[DFT (PBEsol)] GaAlN2 (P3m1), uniaxial strain ε = -1% along [0001]: mean transverse strain = 0.204 %